DFT results

When the etch step *TaOF2 + *F → TaOF3(g) (the Ta is an adatom, and takes F from the terrace) on Ta(110) with 7.3×10¹⁴ F/cm² on its terrace (in-plane supercell area: 1.23 nm2) is calculated with rev-vdW-DF2//r²SCAN+rVV10 (remark: not checked against measurements), the desorption energy of the gaseous reaction product is 2.33 eV and the negative of the adsorption energy of the gaseous product in its most stable adsorbed form found is 2.77 eV. We ran LC-ωPBE-D3(BJ)/SMD//B3LYP-D4 with no outer waters on the aqueous half-reaction [WOF2(OH)2]⁻ + H2O + H⁺ + e⁻ ⇌ [WF2(OH)3(H2O)]⁻ (remark: the same calculation in ωB97M-V/SMD missed its lab check; the method's mean absolute error on like measurements is 0.44 V) and found that its standard potential E° vs. SHE is -1.03 V. When vanadium incorporated on the Cd sublattice in hexagonal CdS is calculated with HSE (remark: this method missed its lab check on levels), the zero-phonon line for hole capture in charge state 0 is 1.79 eV, the lattice relaxation energy for hole capture by the 0 charge state is 0.52 eV, the ⟨ħω⟩ (h⁺ capture, initial q = 0) is 34 meV, the Huang–Rhys factor (lower bound) for hole capture in the 0 charge state is 15.3, the classical energy barrier for hole capture by multiphonon emission at charge 0 is 0.78 eV and the vertical emission energy for radiative hole capture by the 0 state is 1.27 eV. We ran r²SCAN on migration of the Be(La)–V(La) pair in hexagonal La2O3 (#164) (path: the lowest for long-range travel within one plane, charge -4) (remark: the pair may not be bound; a rival form or path lies close; not checked against measurements) and found that its ΔP_min, lowest principal value of the transition-state elastic dipole tensor less the orientational average of the ground-state one (P > 0 for expansion) is 3.9 eV, its middle principal value of the elastic dipole difference between the transition state and the orientational average of the ground state, positive for expansion is 6.1 eV and its max. principal value of the migration dipole tensor, transition state minus orientational average of the ground state (> 0 for expansion) is 21.9 eV. When Al_Hf defect near the interface between amorphous HfO2 and the amorphous SiO2 beneath it (layer: amorphous HfO2, distance from interface 2: 0.2 Å, bonded atoms: 7 O) is calculated with HSE (remark: one site in one model), the net spin magnetic moment in charge state -1 is 0.00 μ_B, the minimum bond length at the Al atom (Al–O bond), charge state -1 is 1.714 Å and the IAO charge of the Al atom, charge state -1 is 1.30 e. We ran ωB97M-V//ωB97X-D3(BJ) on the homogeneous gas-phase protolytic reaction between RhF6 and PH3 producing Rh(PH2)F5 and HF (remark: this method missed its lab check on transition metals' reaction enthalpies; a species has a lower, rearranged form; a species is a high-lying quartet, not what would really form) and found that its molar reaction enthalpy ΔrH at T = 298 K is -208.0 kJ mol⁻¹, its Gibbs free energy of the products relative to the reactants at 100 °C and 1 bar is -218.6 kJ mol⁻¹, its Gibbs free energy of the products relative to the reactants at 200 °C and 1 bar is -221.3 kJ mol⁻¹, its Gibbs free energy of the products relative to the reactants at 300 °C and 1 bar is -224.3 kJ mol⁻¹ and its Gibbs free energy of the products relative to the reactants at 400 °C and 1 bar is -227.3 kJ mol⁻¹. We ran LAK on r²SCAN geometries on an O atom (bonded to 2 In and 1 Ga; 3.35 Å from the defect) at an O vacancy with one H 2.4 Å away (charge -1; as H on metal; the missing O was bonded to 2 Ga and 1 Zn; the metals nearest to the vacant site are Zn at 1.4 Å, Ga at 1.4 Å, Ga at 2.0 Å, Zn at 3.4 Å and Zn at 3.7 Å) in amorphous phase of InGaZnO4 (3 K/ps quench) (remark: such values missed their lab check; a learned potential made the glass; it may ionize in a larger cell; metals trap two of the electrons, and in HSE06 such forms are almost never as stable as charge +1) and found that its C_Q (e²qQ/h) of ¹⁷O is 3.23 MHz. We ran DD-PBE0 on HSE06 geometries on Ca incorporated on the Al sublattice complexed with Mg incorporated on the Al sublattice in wurtzite AlN (#186) (charge -1, spin 1/2, about Cs symmetry, nucleus: Ca with 5 N at 2.18 to 2.89 Å, part of the defect, 2.19 Å from the atom with the most spin) and found that its ⁴³Ca nuclear quadrupole coupling constant is -3.13 MHz and its Voronoi spin population of the atom is 0.049 electrons.